Calculated properties

Formula  Symmetry  System  Theory  DOS within ~0.2 eV of E_F [states/eV per atom]
tetragonal MgZrPd2(110) slab  P4/mmm  6.8 Å thick film  HSEsol  0.393